Simulation summary

| Formula | Case | Functional | Remark | Result |
|---|---|---|---|---|
| La-substituted ZrO2 in the monoclinic P21/c structure (12.5% of cation sites, filled layer by layer in adjacent planes normal to the polar phase's c axis) with charge-balancing vacancies on 3.12% of the O sublattice | stress-free, Zr28La4O62 cell | r2SCAN | not checked against measurements | calculated band gap (counting any defect levels) 4.2 eV |
| AbA/CaC/AbA-stacked 3-layer WS2 | sites lettered from the bottom, anions in capitals | rev-vdW-DF2 | not checked against measurements | calculated band gap 1.2 eV |